With r2SCAN meta-GGA, we obtain for Co6PdPt in P-6m2 a net magnetic moment μ of 1.50 μB per atom.